Calculated properties

Crystal	Space group	Theory	V/N [Å3/atom]
Ba2LaAg3O7	Pmmm	GGA-PBEsol	15.4